When a shorted capacitor of wurtzite Al0.67Sc0.33N (0001) between Ti-ended TiN(111) electrodes (16 cation planes thick, ordered alloy with zigzag chains of the rarer cation, rock-salt TiN strained to fit the film, abrupt single-domain model, at the interface that the polarization points away from) is calculated with r2SCAN+rVV10 (remark: not checked against measurements; the electrode is strained by up to 5.6%), the areal density of contacts from the film's N to the electrode's Ti is 25.3 per nm², the shortest length of contacts from the film's N to the electrode's Ti is 2.23 Å, the mean length of contacts from the film's N to the electrode's Ti is 2.31 Å, the areal density of contacts from the film's Al to the electrode's Ti is 14.5 per nm², the shortest length of contacts from the film's Al to the electrode's Ti is 2.63 Å and the mean length of contacts from the film's Al to the electrode's Ti is 2.86 Å.